Computed values

Task: estimate the rev-vdW-DF2 result for a 5-layer stack of WS2 in AbA CaC BcB CaC AbA stacking (atomic planes listed from the bottom, A/B/C for anions and a/b/c for cations) (remark: not checked against measurements).
Answer: E$_v$ vs. top-surface vacuum level -5.429 eV and CBM energy referenced to the top-surface vacuum level -4.348 eV

Task: estimate the r²SCAN + Landauer transport result for the asymmetric 46.8° grain boundary (1 -12 8)/(14 -3 2) (Σ19) in bcc Mo (remark: this method missed its lab check).
Answer: areal resistance 0.949 fΩ m², mean reflection coefficient for electrons arriving from the (1 $\bar{1}$2 8) grain 52.6 %, mean reflection coefficient for electrons arriving from the (14 $\bar{3}$ 2) grain 54.4 % and specific Landauer conductance (per unit area) 0.5638 ×10¹⁵ S/m²

Q: What does r²SCAN+rVV10 give for one Ne atom in SiO$_2$ (amorphous, ordinary density, from bond switching) (site of lowest insertion energy in one supercell, nearest atom of the unperturbed glass 2.83 Å from its center, tightest contact Ne–O 2.85 Å, thermal motion neglected) (remark: the glass is a bond-switching model)?
A: The Ne Bader charge is -0.02 e, the maximum host-atom displacement is 0.03 Å and the distortion energy of the glass matrix is 0.00 eV.

Task: estimate the RPBE//rev-vdW-DF2 result for Ir3Si4 (space group Pnma) (remark: not checked against measurements).
Answer: harmonic ΔG of formation at 200 °C -0.639 eV/atom, harmonic ΔG of formation at 300 °C -0.638 eV/atom and harmonic ΔG of formation at 400 °C -0.638 eV/atom